Simulation summary

With r2SCAN, we obtain for the Ca<sub>Hf</sub> defect in monoclinic HfO<sub>2</sub> (space group P2<sub>1</sub>/c) (net spin 1 μB at charge -1 and 0 μB at charge -2) (remark: one charge is never the lowest (negative U); the host also self-traps holes; such energies were too low in their lab check) a vertical absorption energy for exciting a valence band electron to the defect at charge -1 of 0.67 eV.